r2SCAN+rVV10 run on pristine Ir(111), C atom (in C14H17Ru; bonded to H and C, and to 2 Ir of the surface) of reacted Ru(EtCp)2 (split into C14H17Ru (on Ir) and H (on Ir)), at a coverage of 0.98/nm² (remark: other products may be lower) finished: bond length C-H = 1.09 Å, bond length C-C = 1.47 Å, shortest bond length C-Ir (to the surface) = 2.06 Å, longest bond length C-Ir (to the surface) = 2.09 Å, height above the adsorbate-free surface's top heavy atom = 1.7 Å
LAK on r2SCAN geometries run on amorphous phase of In-Ga-Zn-O with 10:1:1 cation stoichiometry, O atom (bonded to 2 In and 1 Ga at 1.87 to 2.31 Å), melt-quench model no. 4, without defects (remark: such values missed their lab check; a learned potential made the glass) finished: quadrupole coupling C_Q of ¹⁷O = 4.64 MHz